Computed values

FeIrO4 (Cmmm, no. 65); r²SCAN; energy of formation: -1.19 eV per atom
LuMnB2 (Pnma, no. 62); r²SCAN; energy of formation: -0.54 eV per atom
RbAg (Pm-3m, no. 221); r2SCAN+rVV10; energy of formation: 0.20 eV per atom
MgPuO2(OH)4·2H2O (P1); r2SCAN+rVV10; energy of formation: -1.64 eV per atom
BaCuSeF (Cmme, no. 67); HSE; energy of formation: -2.19 eV per atom
nickel trichloride (P-1, no. 2); r2SCAN+rVV10; energy of formation: -0.83 eV per atom
Hf2VMo3 (R-3m, no. 166); GGA-PBE; energy of formation: -0.17 eV per atom
ZrPtSi (Pnma, no. 62); r²SCAN; energy of formation: -1.24 eV per atom
Li5Zn2Ge2 (P-3m1), no spin; r²SCAN; energy of formation: -0.37 eV per atom
PbFCl-type strontium fluoroiodide; GGA-PBE; energy of formation: -2.85 eV per atom
LiCrTeS (I41md, no. 109); GGA-PBE; energy of formation: -0.71 eV per atom
NaCoGeO4 (Imma, no. 74); r²SCAN; energy of formation: -1.65 eV per atom
Bi2Hf5S13 (C2/m, no. 12); r2SCAN+rVV10; energy of formation: -1.36 eV per atom
CsGaS3 (P21/c, no. 14); r2SCAN+rVV10; energy of formation: -1.01 eV per atom
Ca2TiTcO6 (P21/c, no. 14); r2SCAN+U; energy of formation: -2.98 eV per atom
MgVO3 (Pnma, no. 62); r²SCAN; energy of formation: -2.74 eV per atom